The (11-20) face of TiWC (space group P3m1, No. 156) (film thickness 4.5 Å) was studied in GGA-PBE, where its surface energy per unit area equals 3.17 J/m^2. Within GGA-PBE, Cu_Cd in CdHg2S3 (space group P3m1, No. 156) (1 out of 4) (remark: doubtful) is found to have a ΔE_sub of 1.42 eV. Within GGA-PBEsol, the (11-20) face of Ga2AlP2Sb (space group P3m1, No. 156) (film thickness 4.1 Å) is found to have an E_vac − E_VBM of 5.46 eV. beta-SnF2 (space group P212121) was studied in HSE06@PBE, where its calculated smallest valence-to-conduction band gap at the same k-point equals 4.812 eV. Within GGA-PBEsol, Li4Si2PN3 (space group Amm2, No. 38) is found to have a formation energy of -0.28 eV per atom. The (11-20) face of Li2NbBiO6 (space group R-3, No. 148) (film thickness 7.9 Å) was studied in GGA-PBE, where its conduction band minimum below the vacuum level equals 6.10 eV. Bi substituting for Ge (next to 2 Ge and 2 Si) in SiGe (space group Pmma) (1 in 16) was studied in GGA-PBE, where its ΔE_sub equals 1.40 eV. The (010) face of In3PAsSb (space group Cm, No. 8) (film thickness 4.4 Å) was studied in GGA-PBEsol, where its conduction band minimum below the vacuum level equals 3.63 eV.